Calculations on CaNa3Si8 (space group P-3m1) with r²SCAN yield a formation energy of -0.06 eV per atom.
Calculations on Gd3OSc (space group Pm-3m) with r²SCAN yield a shear modulus of 35 GPa and a Young's modulus of 89 GPa.
With r²SCAN, we obtain for LiMn2Te3 (space group Imm2) a largest atomic moment of 4.27 μB, a magnetisation of 0.56 T, a size of the spin polarisation at Fermi level of 100 % and a lead of parallel spins over the best other order of 35 meV per magnetic atom.
Calculations on MgCdCl4 (space group P2/m) (metal: Al) with HSE06+D3 yield a reduction limit against Al of 0.39 V and a capacity for Al of the first step of reduction of 192 mAh/g.